Formula & System & Method & Remark & ¹¹⁵In nuclear quadrupole coupling constant (C_Q) [MHz] \\
\hline
amorphous InGaZnO4 & In atom (bonded to 6 O at 2.12 to 2.27 Å), defect-free, quenched sample 8 & LAK on r2SCAN geometries & such values missed their lab check, which had only other elements; a learned potential made the glass & -166 \\